DFT results

Formula; Space group; Case; expt.; Theory; Remark; Result
Sc2InAlN4; R-3m; -; -; GGA-PBEsol; -; enthalpy of formation -1.26 eV/atom
intermetallic FeCoPtNi; Pmmm; -1.5% uniaxial strain parallel to [010]; -; GGA-PBEsol; doubtful: the k-mesh, or the interpolation on it, may be too coarse; "DOS near E_F (about ±0.2 eV) 0.732 states/eV per atom; average Fermi velocity 3.639 10⁵ m/s; spin polarization around the Fermi energy -38.71 %"
ordered In0.5Al0.5Sb; R3m; -; -; HSE06@PBE; -; theoretical E_gap 0.77 eV
gold copper oxide AuCuO; Cmme; -; -; DFT-LDA; -; "density 10.68 g/cm3; average nearest-neighbour interatomic distance 1.882 angstrom; unit cell dimension a 6.019 angstrom; cell parameter along the b axis 6.846 angstrom; c-axis lattice parameter 4.173 angstrom; mean distance d_avg of the 2 nearest atoms from the Au site 2.023 angstrom"
Mg2SnSiN4; Ama2; -; -; GGA-PBE; doubtful: it includes the strain energy of another functional's geometry; energy relative to the I-4 ordering 61.03 meV per atom
L10 AuCu; P4/mmm; +1% biaxial strain in the (001) plane; -; rev-vdW-DF2; without LO-TO splitting; ω_max(Γ) 202 cm⁻¹
intermetallic PtAl2; I4/mmm; at the lattice parameters of CoAl2; -; GGA-PBEsol; -; single-crystal elastic constant C44 140.4 GPa
InSbTe3; -; two-dimensional (2D) nanosheet, biaxially strained in plane by -0.75%; -; GGA-PBEsol; doubtful; E_vac − E_CBM 4.55 eV
cadmium lead oxide CdPbO2; P4mm; -; -; rev-vdW-DF2; doubtful; c-axis lattice parameter 3.928 angstrom
ScAsO4; I-4; -; -; r²SCAN; -; K_0 9 GPa
La2CNIBr; -; sheet; -; GGA-PBEsol; doubtful; WF 4.72 eV
vanadium nickel silicide VNiSi; F-43m; -; -; DFT-LDA; -; net magnetization 0.25 μB per atom
MoSi2-type Hf2Cu; I4/mmm; -; -; GGA-PBEsol; without LO-TO splitting; ω_max(Γ) 162 cm⁻¹
LiScF4; R-3m; at 3 GPa; -; GGA-PBE; -; ΔV/V -4.406 %
B20 OsSi; -; +2% equibiaxial strain in (111); unstrained OsSi (P213): band gap = 0.34 eV (direct); GW (G₀W₀@PBE); -; theoretical E_gap 0.80 eV
intermetallic MnFe2Ni3; P2/m; (001) biaxial strain, ε_∥ = -2.25%, ε_⊥ = 0; -; SevenNet-l3i5 (machine-learned potential); -; "E(ε) − E(0) 18.94 meV per atom; half-trace of the in-plane stress tensor (compression negative) -12.24 GPa"
chromium fluoride CrF3; R-3c; FM; -; GGA-PBEsol; -; net magnetization 0.75 μB per atom
Si6GeSn5; P3m1; -2% equibiaxial strain in (0001); -; WC; -; theoretical E_gap 0.00 eV
AuCu3-type YIn3; Pm-3m; -; -; DFT-LDA; -; enthalpy of formation -0.54 eV/atom
tantalum tin selenide TaSn3Se8; -; two-dimensional (2D) nanosheet, biaxially strained in plane by +1%; -; r²SCAN; -; WF 5.72 eV
manganese mercury telluride MnHg2Te3; Cm; applied [010]–[001] shear of +3%; -; DFT-LDA; -; "average nearest-neighbour interatomic distance 2.690 angstrom; minimum first-shell distance around Mn 2.611 angstrom; maximum first-shell bond length around manganese 2.667 angstrom"
manganese sulfide MnS; R-3m; +3.6% equibiaxial strain in (0001); -; PET-OMat-S (machine-learned potential); -; "E(ε) − E(0) 11.99 meV per atom; half-trace of the in-plane stress tensor (compression negative) 2.964 GPa"
indium gallium aluminum oxide InGa2AlO6; R3; -3% equibiaxial strain in (0001); -; HSE06@PBE; -; theoretical E_gap 4.61 eV
L10 PtPd; P4/mmm; -1% biaxial strain in the (001) plane; -; MACE-MPA-0 (machine-learned potential); without LO-TO splitting; ω_max(Γ) 191 cm⁻¹
GaWN2; P63/mmc; on the lattice of FeWN2; -; WC; -; DOS near E_F (about ±0.4 eV) 0.348 states/eV per atom
ordered Sn0.25Si0.75C; P3m1; +2% equibiaxial strain in (0001); -; vdW-DF-cx; -; theoretical E_gap 1.16 eV
YInNb2S4Se4; -; two-dimensional (2D) nanosheet; -; r²SCAN; doubtful; E_vac − E_CBM 5.51 eV
Y3Ni13B2; P6/mmm; +0.5% biaxial strain in the (0001) plane; -; CHGNet 0.3.0 (machine-learned potential); -; average volume per atom 12.9 A^3/atom
Pb2YTaF12; C222; -; -; SCAN; -; theoretical min. direct gap 4.763 eV
ZnCdC2O6; R-3; -; -; GGA-PBE; -; direction-averaged hole mass m_h (harmonic mean) 1.808 m0
intermetallic MnFePt2; P4/mmm; at the lattice parameters of MnFeNi2; -; GGA-PBE; -; "average nearest-neighbour interatomic distance 2.529 angstrom; mean distance d_avg of the 12 nearest atoms from the Pt site 2.562 angstrom"
Ce3TaO6Cl3; P63/m; -; -; GGA-PBEsol; -; largest on-site spin moment 0.660 μB